Simulation summary

We ran scalar-relativistic ωB97M-V on a pair of neutral Co and As atoms in vacuum (lowest electronic state found, unrestricted calculation) (remark: unlike r2SCAN's) and found that its net number of unpaired spins (0.4 Å apart) is 0.00, its net number of unpaired spins (0.45 Å apart) is 0.00 and its net number of unpaired spins (2 Å apart) is 2. When interstitial C in monoclinic HfO2 (P21/c) (net spin 0 μB at charge 0 and 1 μB at charge -1, in a metastable form at charge -1) is calculated with DFT-r2SCAN (remark: one charge is never the lowest (negative U); this method missed its lab check), the transition level above valence band (0/-1) is 3.59 eV and the transition level below conduction band (0/-1) is 1.00 eV. We ran ωB97M-V without VV10//ωB97X-D3(BJ) on gaseous WO2Me (name: methyldioxotungsten) (remark: not checked against measurements) and found that its mean static electronic polarizability is 8.78 Å³. When B2H6 adsorbed on silicon (100)-(2×1) terminated with one H per dimer atom (adsorbed as the whole molecule, 0.85 per square nanometre) is calculated with ωB97M-V//r²SCAN+rVV10 (remark: not checked against measurements), the adsorption energy (negative if bound) is -0.26 eV. We ran transition-state theory on ωB97M-V//r²SCAN+rVV10 on bis(dimethylamino)dimethylsilane adsorbed on amorphous SiO2 with a methylated surface, used as a model of SiOCH, having 2.8 Si-CH3 and 1.4 OH per square nanometer (1.45 nm² periodic slab, gas held at 10 Pa) (remark: not checked against measurements; one patch of a glass that a learned potential made; the slab may have a lower form) and found that its log10 of the equilibrium fractional coverage by the intact molecule, ignoring reactions (250 °C) is -6.2. We ran harmonic transition-state theory on rev-vdW-DF2 on the reaction O2* → 2 O* on Ni-terminated δ-Ni2Si(100) (axes b < a < c) (remark: this method missed its lab check on barriers; it probably has a faster way to split) and found that its log10 of the forward rate constant in s⁻¹ (200 °C) is 12.1, its log10 of the forward rate constant in s⁻¹ (300 °C) is 12.3, its log10 of the forward rate constant in s⁻¹ (400 °C) is 12.4, its log10 of the backward rate constant in s⁻¹ (300 °C, per site at unit coverages) is -18.6 and its log10 of the reaction probability per collision from the gas (300 °C) is 0.0. We ran r²SCAN+rVV10 on a vacuum-separated Hf0.5Zr0.5O2 (111) slab containing 5 cation planes and constructed from the non-centrosymmetric orthorhombic structure (space group Pca2_1) (polar direction c, Hf/Zr/Hf/Zr plane sequence, each surface loses 2 O and gains as many NH per 45 Å² cell) (remark: not checked against measurements) and found that its effective coordination number in cation layer 1 (counted from the polarization's positive face) is 5.7, its effective coordination number in cation layer 2 (counted from the polarization's positive face) is 6.7, its effective coordination number in cation layer 3 (counted from the polarization's positive face) is 6.6, its effective coordination number in cation layer 4 (counted from the polarization's positive face) is 6.6 and its effective coordination number in cation layer 5 (counted from the polarization's positive face) is 5.9. We ran BEEF-vdW on rescaled rev-vdW-DF2 geometries on F in place of one Si atom 5.1 Å below the Si-terminated C49-TiSi2(021) surface (axes a < c < b) (remark: the same calculation in rev-vdW-DF2 missed its lab check on pure metals; the real surface would probably be partly covered by its own adatoms) and found that its substitution energy (F taken from gaseous HF minus ½ H2, Si returned to solid Si) is 2.25 eV. When interstitial W in fluorite calcium fluoride is calculated with DFT-r2SCAN, the distance from the W atom to its nearest neighbour, F (charge +4) is 2.06 Å, the distance from the W atom to its nearest neighbour, F (charge +3) is 2.13 Å, the distance from the W atom to its nearest neighbour, F (charge +2) is 2.20 Å, the distance from the W atom to its nearest neighbour, F (charge +1) is 2.22 Å and the distance from the W atom to its nearest neighbour, F (charge 0) is 2.24 Å. We ran rev-vdW-DF2 on HCHO adsorbed on Ru(10-15) (remark: this method missed its lab check) and found that its adsorption energy (negative if bound) is -1.82 eV and its formation energy (against CH4(g), H2O(g) and H2(g)) is 0.52 eV. We ran B2GP-PLYP-D3(BJ)//ωB97X-D3(BJ) on the gas-phase dissociative ionization e⁻ + SeH(NH2) → Se(NH2) + H⁺ + 2 e⁻ (remark: not checked against measurements) and found that its thermochemical threshold energy at 0 K is 16.27 eV. When an inhibitor layer of trimethoxy(propyl)silane (bound by Si(nPr)(OMe)3 → SiC6H15O3* + ½ H2) on bare platinum(111) (A = 1.67 nm² per cell) is calculated with RPBE//r²SCAN+rVV10 (remark: r2SCAN+rVV10 missed its lab check on layers' densities and losses), the reaction energy per added molecule (from 0 to 0.6 per nm²) is 1.37 eV, the reaction energy per added molecule (from 0.6 to 1.2 per nm²) is 1.44 eV, the reaction energy per added molecule (from 1.2 to 1.8 per nm²) is 1.94 eV and the reaction energy per added molecule (from 1.8 to 2.4 per nm²) is 3.38 eV.